| Formula | Space group | System | Theory | Remark | Result |
|---|---|---|---|---|---|
| intermetallic V2CoAl | I4/mmm | neutral vacant vanadium site (Va_V) (next to 4 Al, 2 Co and 8 V), 32-atom supercell | r2SCAN+rVV10 | doubtful | density of states within about 0.4 eV of the Fermi energy 0.738 states/eV per atom; spin polarisation in the vicinity of the Fermi level 7.05 %; total spin moment m_s of the cell 7.434 Bohr magnetons; largest single-site spin moment (m_max) 0.985 Bohr magnetons |
| chromium palladium arsenide CrPdAs | Pnma | - | v2-sregTM | - | density of states within about 0.4 eV of the Fermi energy 0.306 states/eV per atom; spin polarisation in the vicinity of the Fermi level 53.89 %; largest single-site spin moment (m_max) 3.152 Bohr magnetons |